Co<sub>4</sub>Ni<sub>3</sub>Ru (Pmm2) by DFT-PBEsol => lowest ω<sub>opt</sub>(Γ) (< 0 if imaginary) 83.95 cm⁻¹
Pd4Al (P213), (001) surface, 13.2 Å film by MS-B86bl => electronic DOS in a window of about ±0.2 eV centered on the Fermi energy 0.612 states/eV per atom
BaTeSe (Imm2), (100) surface, 8.7 Å film by HISS (remark: doubtful: it includes the strain energy of another functional's geometry) => E<sub>surf</sub> 0.45 J m⁻²
ZnCu3S4 (P-43m) by PET-OMAD-S (machine-learned potential) => volume per atom 17.4 Å³ per atom
CaGeO3 (C2/c) by DFT-HSE06 => enthalpy of formation -2.39 eV/atom [lab value: CaGeO3 (triclinic, P-1): formation enthalpy = -1285.3 kJ/mol (298 K)]
FeNi<sub>2</sub> (Cmcm), (001) face, 8.7 Å thick film by DFT-HSE06 (remark: doubtful: it includes the strain energy of another functional's geometry) => E<sub>surf</sub> 2.13 J m⁻²
Pb3Hf2SnO9 (P3m1), neutral Hf vacancy (site 2 of 2), 30-atom cell by SCAN+rVV10 (remark: doubtful: the moment doesn't fit the electron count, so bands are partly filled on this k-mesh) => theoretical largest energy gap near the Fermi level 1.948 eV, theoretical occupied-unoccupied gap 0.000 eV
CoCr<sub>2</sub>Ni<sub>5</sub> (I4/mmm) by DFT-PBEsol (remark: doubtful) => volume per atom 10.6 Å³ per atom
GaAl5Sb6 (Pmm2), neutral Ga-on-Sb antisite (site 1 of 4), 48-atom cell, from the pure elements by DFT-PBEsol (remark: doubtful) => E<sub>f</sub> 1.78 eV
Ag<sub>4</sub>Au (I4/m) by EAM (force field) (remark: without LO-TO splitting) => maximum zone-center phonon frequency (no LO-TO splitting) 162 cm⁻¹
Ag<sub>4</sub>Sn (I4/m), (101) face, 7.1 Å thick film by DFT-r2SCAN => workfunction 4.36 eV
AgF<sub>4</sub>Pd (P2<sub>1</sub>/c), neutral Pd-on-Ag antisite defect, 24-atom host supercell, chemical potentials taken from the elemental phases by PET-OMat-S (machine-learned potential) => E<sub>f</sub> 0.73 eV
KMnTe<sub>2</sub> (I-4m2) by DFT-HSE06 => electronic DOS in a window of about ±0.2 eV centered on the Fermi energy 0.275 states/eV per atom, spin polarisation in the vicinity of the Fermi level 100 %, largest local spin magnetic moment μ<sub>spin</sub> 4.335 μ_B
Al<sub>2</sub>Co<sub>9</sub>Nb (P4/mmm), neutral Al vacancy, calculated in a cell of 48 atoms by DFT-r2SCAN => electronic DOS in a window of about ±0.4 eV centered on the Fermi energy 0.805 states/eV per atom, spin polarisation in the vicinity of the Fermi level -70.60 %, net spin magnetization integrated over the cell 43.61 μ_B, largest local spin magnetic moment μ<sub>spin</sub> 1.807 μ_B
AuCu2SbS4 (I-42m), Mg substituting for Au, 1 in 4 by AM05 (remark: doubtful: it includes the strain energy of another functional's geometry) => energy of substitution -2.77 eV
C<sub>3</sub>Cr<sub>2</sub>Ta<sub>4</sub> (P3m1), neutral Cr vacancy (site 1 of 2), 36-atom host supercell, chemical potentials taken from the elemental phases by DFT-HSE06 (remark: doubtful: it includes the strain energy of another functional's geometry) => E<sub>f</sub> 2.59 eV
Pb<sub>2</sub>S<sub>3</sub>Se<sub>3</sub>Sn<sub>4</sub> (P2/m), (110) face, 3.6 Å thick film by r2SCAN+rVV10 => E<sub>surf</sub> 0.52 J m⁻²
strontium lutetium oxide (Cmcm), substitutional In on the Sr site, 1 out of 4 by PBE0 => theoretical largest energy gap near the Fermi level 2.038 eV, theoretical occupied-unoccupied gap 1.755 eV, net spin magnetization integrated over the cell 1 μ_B, largest local spin magnetic moment μ<sub>spin</sub> 0.192 μ_B
Co<sub>2</sub>Y<sub>2</sub>Zr (Immm), (100) face, 3.8 Å thick film by DFT-PBEsol => electronic DOS in a window of about ±0.2 eV centered on the Fermi energy 0.919 states/eV per atom
Ru6IrAg (P4/mmm), neutral Ru-on-Ag antisite, 32-atom cell, from the pure elements by r2SCAN+SOC (remark: doubtful: it includes the strain energy of another functional's geometry) => E<sub>f</sub> -2.02 eV
GeRh<sub>2</sub>SiZn<sub>4</sub> (P-6m2), (11-20) face, 4.1 Å thick film by DFT-HSE06 (remark: doubtful: it includes the strain energy of another functional's geometry) => E<sub>surf</sub> 1.41 J m⁻²
GePd<sub>8</sub> (I4/mmm), neutral Pd vacancy (next to 2 Ge and 10 Pd), calculated in a cell of 27 atoms by DFT-r2SCAN => electronic DOS in a window of about ±0.4 eV centered on the Fermi energy 0.966 states/eV per atom
wolframite-type scandium tantalate, substitutional H on the O site (next to 2 Sc and 1 Ta), 1 out of 16 by MACE-MPA-0 (machine-learned potential) => energy of substitution 4.82 eV
Pd2AuAgSn4 (P2/m), neutral Au-on-Ag antisite, 32-atom cell by DFT-PBEsol => electronic DOS in a window of about ±0.4 eV centered on the Fermi energy 0.373 states/eV per atom